Calculated properties

compound & space group & functional & result \\
\hline
CuPt2Te2 & R-3m & r2SCAN meta-GGA & mass density 11.83 g/cm³; energy relative to competing phases 137 meV/atom; cohesive energy (E$_{coh}$) 4.16 eV per atom; total DOS at the Fermi energy 0.32 per eV per atom \\
Nb3Te4 & P63/m & r2SCAN meta-GGA & mass density 7.07 g/cm³; energy relative to competing phases -41 meV/atom; cohesive energy (E$_{coh}$) 4.61 eV per atom; total DOS at the Fermi energy 0.48 per eV per atom \\
WS$_{4}$ & C2/c, No. 15 & r2SCAN+rVV10 & mass density 4.42 g/cm³; energy relative to competing phases 242 meV/atom; cohesive energy (E$_{coh}$) 4.45 eV per atom \\
Mo$_{6}$Cs$_{2}$Se$_{3}$S$_{3}$ & P-3, No. 147 & r2SCAN+rVV10 & mass density 5.72 g/cm³; energy relative to competing phases 3 meV/atom; cohesive energy (E$_{coh}$) 4.83 eV per atom \\